At the PET-OMat-S (machine-learned potential) level, HgAlPSe (R3m) shows an enthalpy of formation of -0.38 eV per atom.

According to HSE06 hybrid DFT, ZrRuNiIn (F-43m) has an enthalpy of formation of -0.46 eV per atom.